| crystal | symmetry | case | method | result |
|---|---|---|---|---|
| Be2SiO4 | No. 31 | - | Boltzmann equation in r²SCAN | share of the lattice thermal conductivity that is tunnelling between modes at 300 K by the Boltzmann equation in r2SCAN 0.43 %; ratio of the best direction's lattice thermal conductivity to the worst's at 300 K by the Boltzmann equation in r2SCAN 1.50; lattice thermal conductivity in r2SCAN at 300 K in the worst direction 57.9 W/(m K); mean width of the phonons, as a share of their frequency, at 300 K by the Boltzmann equation in r2SCAN 0.39 %; mean lattice thermal conductivity at 300 K by the Boltzmann equation in r2SCAN 71.81 W/(m K) |
| Tl2AgAl3Si3O12 | No. 143 | - | r²SCAN | computed band gap 3.53 eV |
| Lu3B3N | No. 164 | spin-orbit: if heavy | the bands' velocities (r²SCAN, with PBEsol's spin-orbit correction) | plasma energy in r2SCAN 3.70 eV |
| Ge3SiTe6 | No. 1 | - | r²SCAN+rVV10 | formation energy -0.06 eV per atom |